According to r²SCAN, Bi2RuFeO6 (R3) (-0.8% uniaxial strain along [0001]) has a computed band gap of 0.00 eV.